Computed values

Calculations on LiZrPtTl in F-43m with HSE06 yield a calculated band gap of 1.29 eV.